[PET-MAD-S 1.6 (machine-learned potential)] Pb2SeTe (1 1 0) surface (P4mm), 6.3 Å thick film: specific surface energy = 0.14 J/m2